As2Cu4P2Ti (#123), Ge(P) defect (4-fold site), 1 in 8 | GGA-PBEsol | unit cell dimension a 3.554 Å | lattice constant c 11.42 Å | average distance from the impurity site to the 4 nearest atoms 2.611 Å | ΔV/V (per-atom volumes) 0.918 %